When Ca2O4Pt [Pbam] is calculated with PBE, the theoretical band gap is 1.02 eV.